gamma′-Fe3NiN / r2SCAN / density 7.47 g/cm³ / energy above competing phases 57 meV/atom / cohesive energy 4.74 eV/atom / states at Fermi level 0.73 per eV per atom
hexagonal NbCo2As3 (P-6m2) / r2SCAN+rVV10 / density 8.19 g/cm³ / energy above competing phases 32 meV/atom / cohesive energy 4.72 eV/atom / states at Fermi level 0.56 per eV per atom
monoclinic Ti4B2N (C2/m) / r2SCAN / density 4.74 g/cm³ / energy above competing phases 13 meV/atom / cohesive energy 6.25 eV/atom / states at Fermi level 0.55 per eV per atom
monoclinic CuMgO2 (C2/m) / r2SCAN+U / density 5.13 g/cm³
monoclinic ZrSnGe2 (C2/m) / r2SCAN / density 7.08 g/cm³ / energy above competing phases 66 meV/atom / cohesive energy 4.58 eV/atom / states at Fermi level 0.29 per eV per atom
trigonal RhGa3P2 (P3m1) / r2SCAN+rVV10 / density 5.61 g/cm³ / energy above competing phases 73 meV/atom / cohesive energy 4.19 eV/atom / states at Fermi level 0.08 per eV per atom
monoclinic FeTiAsSe2 (P21/m) / r2SCAN+rVV10 / density 6.10 g/cm³ / energy above competing phases 44 meV/atom / cohesive energy 4.45 eV/atom / states at Fermi level 0.27 per eV per atom
tetragonal SrAu5Al2As (P4/mmm) / r2SCAN / density 9.62 g/cm³ / energy above competing phases 179 meV/atom / cohesive energy 3.61 eV/atom / states at Fermi level 0.26 per eV per atom